Calculated properties

Task: estimate the r2SCAN result for BaZnO2 (I-42d, #122).
Answer: formation energy from the elements -2.17 eV per atom

Q: What does r2SCAN give for pyrochlore Y2Hf2O7 (Fd-3m)?
A: The formation energy from the elements is -3.83 eV per atom.

Q: What does PBE give for AlBF6 (Fm-3m, #225)?
A: The formation energy from the elements is -2.71 eV per atom.

Task: estimate the r2SCAN result for SrRh2Ge (R-3m).
Answer: formation energy from the elements -0.65 eV per atom

Task: estimate the r2SCAN+rVV10 result for La12Ni3Zn4 (R3, #146).
Answer: formation energy from the elements -0.18 eV per atom

Q: What does r2SCAN+rVV10 give for LiCa4B3N6 (Im-3m)?
A: The formation energy from the elements is -1.39 eV per atom.

Task: estimate the PBE result for Mn3IrSi (P213, #198) (nonmagnetic calculation).
Answer: formation energy from the elements -0.07 eV per atom

Task: estimate the r2SCAN result for Mg15Ni2 (I4/mmm, #139).
Answer: formation energy from the elements -0.02 eV per atom